Calculated properties

Cs2MoOF5 in I4mm was studied in DFT-LDA (remark: doubtful: it includes the strain energy of another functional's geometry), where its formation energy equals -2.94 eV per atom.
Within r²SCAN, the Sr-Pt-Ag-Ga compound SrPtAgGa₂ in P4/nmm is found to have a formation energy of -0.66 eV per atom.
SbNbSe₄ in C2/m was studied in r²SCAN+D3(BJ), where its formation energy equals -0.58 eV per atom.
Within SOGGA11, yttrium gallium copper oxide (YGaCu₂O₄) in Imm2 (remark: doubtful: it includes the strain energy of another functional's geometry) is found to have a formation energy of -1.42 eV per atom.
CdHg3ZnTe5 in Imm2 was studied in GGA-PBEsol, where its formation energy equals -0.23 eV per atom.
ordered CaMg₁.₅Zn₀.₅ in P6₃/mmc was studied in OFR2 (remark: doubtful: it includes the strain energy of another functional's geometry), where its formation energy equals -0.14 eV per atom.
scandium iridium arsenide (Sc₆IrAs₂) in P6̄2m was studied in PET-MAD-S 1.6 (machine-learned potential), where its formation energy equals -1.02 eV per atom.
Cu₂SiSe₃ in Imm2 was studied in r²SCAN+D3(BJ)-ATM, where its formation energy equals -0.34 eV per atom.
Within r²SCAN, technetium phosphide (Tc₂P₃) in C2/m is found to have a formation energy of -0.60 eV per atom.
silver aluminum gallium telluride (Ag₂AlGaTe₄) in P2₁ was studied in r²SCAN, where its formation energy equals -0.34 eV per atom.
Within MACE-MPA-0 (machine-learned potential), MgRh3In2 in P-3m1 is found to have a formation energy of -0.53 eV per atom.
Nb2CrFeRu2 in C2/m was studied in PET-OMat-S (machine-learned potential), where its formation energy equals -0.09 eV per atom.
the Sc-Mn-Al compound Sc₂Mn₃Al in R3̄m was studied in PET-OMat-S (machine-learned potential), where its formation energy equals -0.26 eV per atom.
Within r²SCAN+rVV10, TaTiCo3Ru3 in Pm (remark: doubtful: it includes the strain energy of another functional's geometry) is found to have a formation energy of -0.08 eV per atom.
Co7Cu2Ag in Amm2 was studied in PET-OMat-S (machine-learned potential), where its formation energy equals 0.17 eV per atom.
Within DFT-LDA, Zn₈N₄HF₃ in C222 (remark: doubtful: it includes the strain energy of another functional's geometry) is found to have a formation energy of -0.70 eV per atom.